{"formula": "Ba2Ni2In", "sg": "R-3m", "xc": "DFT-r2SCAN", "mean atomic volume [Å³/atom]": 33.4}
{"formula": "Zr2AuGa", "sg": "Cmmm", "xc": "MS-PBEl", "mean atomic volume [Å³/atom]": 19.0}